Computed values

According to PBEsol + Boltzmann transport with a constant mean free path, V3CP (Cmcm) (at the r2SCAN equilibrium geometry, lattice constants ordered a < c < b) (remark: the same calculation in r2SCAN missed its lab check; so anisotropic that a polycrystal's value can lie far from the mean) has an ordinary Hall effect (OHE) coefficient in a weak a-axis magnetic field at 295 K (negative for electrons) of -3.31 ×10⁻¹⁰ m³/C, an ordinary Hall effect (OHE) coefficient in a weak b-axis magnetic field at 295 K (negative for electrons) of -0.944 ×10⁻¹⁰ m³/C, a low-field ordinary Hall coeff. (295 K, B ∥ c, n-type negative) of -0.879 ×10⁻¹⁰ m³/C and an orientation-averaged normal Hall coefficient at 295 K (low field, negative for n-type conduction) of -1.71 ×10⁻¹⁰ m³/C.

According to PBE0-D3(BJ)//ωB97X-D3(BJ), dissociative ionization of gas-phase ZrFCl2 by electron impact to give ZrCl2⁺ + F + 2e⁻ (remark: not checked against measurements) has a 0 K thermochemical threshold energy of 13.90 eV.

According to DFT-r2SCAN, an O atom (bonded to 1 Ga and 3 Zn; 3.62 Å from the defect) at interstitial H (charge +1; as a hydroxyl; nearest metals Ga at 2.4 Å, Ga at 2.4 Å, Zn at 2.4 Å, Ga at 2.7 Å and Zn at 2.8 Å) in amorphous multicomponent oxide with In, Ga and Zn cations in a mole ratio of 1:2:1 (remark: such values missed their lab check; a learned potential made the glass) has a NQCC C_Q for ¹⁷O of -2.27 MHz and an EFG asymmetry parameter η of 0.26.

According to harmonic transition-state theory on optB88-vdW//rev-vdW-DF2, the reaction Co(PF3)2* → Co(PF3)* + PF3* on Si-terminated CoSi2(111) (remark: the same calculation in rev-vdW-DF2 missed its lab check on barriers) has a 200 °C forward rate constant, log10(k/s⁻¹) of 4.3, a 300 °C forward rate constant, log10(k/s⁻¹) of 5.8, a 400 °C forward rate constant, log10(k/s⁻¹) of 6.8 and a log10 of the site-normalized backward rate constant in s⁻¹ at unit coverages, 300 °C of -0.4.

At the r2SCAN+rVV10 level, a metal-ferroelectric-metal stack of (001)-oriented P4mm BaTiO3 and V(001) electrodes at zero bias (16 cation planes thick, ending in TiO2 below and BaO above, bcc V strained to fit the film, abrupt single-domain model, polarized away from the top interface, reached by spontaneous reversal from the opposite polarity, planes counted from the interface that the polarization points away from) (remark: not checked against measurements; the electrode is strained by up to 5.9%) shows a mean QTAIM charge of the cations in cation plane 13 of 1.56 e, a mean QTAIM charge of the cations in cation plane 14 of 2.27 e, a mean QTAIM charge of the cations in cation plane 15 of 1.57 e and a mean QTAIM charge of the cations in cation plane 16 of 1.82 e.

According to DFT-HSE06, an O vacancy with added 2 F near the interface of amorphous Al2O3 on amorphous InGaZnO4 (0.2 Å into the amorphous InGaZnO4 from interface 1) (remark: one site in one model) has a M_tot (spin) for charge state +1 of 1 Bohr magnetons and a maximum Hirshfeld spin moment on a single atom (O), charge state +1 of 0.49 Bohr magnetons.

At the DFT (LDA) level, a 4-layer stack of H-MoTe2 in AbA BcB CaC BcB stacking (atomic planes listed from the bottom, A/B/C for anions and a/b/c for cations) (remark: not checked against measurements) shows a difference in mean electrostatic potential at the atomic sites (layer 2 minus layer 1, counted from the bottom) of -54.8 mV, a difference in mean electrostatic potential at the atomic sites (layer 3 minus layer 2, counted from the bottom) of -63.1 mV and a difference in mean electrostatic potential at the atomic sites (layer 4 minus layer 3, counted from the bottom) of 48.5 mV.

At the RPBE//rev-vdW-DF2 level, the dissociation of Ti(cyclo[CCHCHCHCHCH])(C6H6)* into Ti(C6H6)* and cyclo[CCHCHCHCHCH]* on the Al-terminated Al3Ti(110) surface shows an activation energy from the adsorbed reactant of 0.00 eV.

According to rev-vdW-DF2, phosphorus substituting for sulfur in a free-standing black-phosphorus-like puckered SnS monolayer has a stable charge state at midgap Fermi level of -1 e.

According to DFT-r2SCAN, V2N (P-31m) has a formation energy of -1.10 eV atom⁻¹. In experiments on V2N (P-31m), the formation enthalpy is -264.5 kJ/mol, or -0.9138 eV/atom (298 K).

At the LAK on r2SCAN geometries level, an In atom (bonded to 5 O; 3.21 Å from the defect) at interstitial H (charge +1; as a hydroxyl; nearest metals Ga at 2.5 Å, Ga at 2.5 Å, Zn at 2.6 Å, In at 2.9 Å and In at 3.2 Å) in underdense amorphous InGaZnO4 of density 4.75 g/cm³ (remark: such values missed their lab check, which had only other elements; a learned potential made the glass; the structure isn't a minimum in HSE06) shows a quadrupole coupling constant C_Q of ¹¹⁵In of 126 MHz.

According to DFT-r2SCAN, an O atom (bonded to 3 Ga; 2.75 Å from the defect) at interstitial H (charge +1; as a hydroxyl; nearest metals Ga at 2.4 Å, Ga at 2.5 Å, Ga at 3.0 Å, Ga at 3.3 Å and Ga at 3.4 Å) in amorphous Ga2O3 (remark: not checked against measurements; a learned potential made the glass; without the cell's charged background, about 0.2 eV higher per unit of positive charge; with the core hole its sign may differ) has an initial-state O 1s binding energy relative to the average for oxygen in the defect-free film of 0.00 eV and an O 1s BE shift (initial state only, same atom, defective minus pristine) of 0.13 eV.

At the HSE06 ΔSCF on r2SCAN+rVV10 geometries level, an N atom (in C6H18HfN3; bonded to 2 C and Hf; N-C 1.45 Å, N-Hf 2.04 Å) of the adsorbed product of the step Hf(NMe2)4 → Hf(NMe2)3* + NMe2* on bare rutile TiO2(110) (coverage 0.87 per nm²) (remark: not checked against measurements; the product may have lower forms) shows a N 1s XPS chemical shift vs. N bonded to 2 C and one Hf in gaseous tetrakis(dimethylamido)hafnium of 0.42 eV.

At the LAK on r2SCAN geometries level, a Ga atom (bonded to 4 O at 1.84 to 1.89 Å) in In-Ga-O in the amorphous phase (In:Ga at. ratio 1:1) (defect-free quenched configuration #3) (remark: such values missed their lab check; a learned potential made the glass) shows a C_Q(⁷¹Ga) of 13.4 MHz.

At the HSE06 on r2SCAN geometries level, a Ga atom (with a share of the trapped electrons; neighbours O at 1.94, 2.00 and 2.02 Å; nearest metal Zn at 2.40 Å; 3.71 Å from the defect) at interstitial H (charge -1; as a hydroxyl; nearest metals Ga at 2.4 Å, Ga at 2.6 Å, Ga at 2.6 Å, Ga at 2.8 Å and Zn at 2.8 Å) in Ga-Zn-O in the amorphous phase (Ga:Zn at. ratio 5:1) (remark: such values missed their lab check; a learned potential made the glass; it may ionize in a larger cell; metals trap two of the electrons, and in HSE06 such forms are almost never as stable as charge +1; includes a lasting rearrangement of the glass) shows a C_Q(⁷¹Ga) of 38.8 MHz and an EFG asymmetry parameter η of 0.25.

At the r2SCAN+rVV10 level, SiH2(NEt2)2 adsorbed on α-quartz SiO2(0001) with 9.7 geminal silanols per nm² (coverage 0.70 per nm², intact) shows a surface distortion energy of 0.40 eV, a molecular deformation energy on adsorption of 0.15 eV, an interaction energy of the strained adsorbate and surface in the distortion/interaction analysis of -1.34 eV and an E_c^nl contribution to E_ads of -0.45 eV.